compound & symmetry & case & method & d(C–C) at the defect [angstrom] & total magnetic moment (spin contribution) [Bohr magnetons] \\
\hline
4H-CSi & P63mc & C-Ga pair (C_i–Ga_Si), 4H polytype, charge -1, Cs symmetry & r²SCAN & 1.345 & 0 \\